DFT results

Within r²SCAN, CuBaO$_2$ in No. 166 is found to have a Cu local moment of 0.45 Bohr magnetons and an O local moment of 0.24 Bohr magnetons.
Within r²SCAN, CoFe$_3$ in No. 65 is found to have a Co local moment of 2.04 Bohr magnetons.